With r²SCAN+rVV10, we obtain for monoclinic HfS3(001) with a cubic YAg(110) overlayer (remark: this method failed a lab check: work of separation) a work of separation of 2.32 J/m^2.